Task: estimate the r2SCAN-L result for an atomically thin sheet of Ta2W3S10 in Cm (number of layers: 2).
Answer: vacuum work function 5.78 eV

Q: What does OFR2 give for Mg2CdZn4O7 in R3m?
A: The computed maximum bandgap in the neighbourhood of the Fermi energy is 0.582 eV and the computed electronic gap between occupied and empty levels is 0.582 eV.